DFT results

Q: What does PBEsol+D3(BJ) give for monoclinic ordered In0.75Ga0.25N (010) in Cm (8.7 Å thick) (remark: doubtful: it includes the strain energy of another functional's geometry)?
A: The surface energy is 1.73 J/m2.

Q: What does rigid-ion Morse (force field) give for rhombohedral ordered Mg0.5Zn0.5O (11-20) in R3m (8.1 Å thick)?
A: The surface energy is 1.28 J/m2.